{"compound": "Gd2CO", "space_group": "I41/amd", "method": "r²SCAN", "crystal density [g/cm³]": 8.93, "cohesive energy [eV/atom]": 6.44, "density of states at the Fermi energy [per eV per atom]": 0.076}
{"compound": "Na3Au(CO3)2", "space_group": "C2/m", "method": "r²SCAN", "crystal density [g/cm³]": 3.90, "cohesive energy [eV/atom]": 4.77}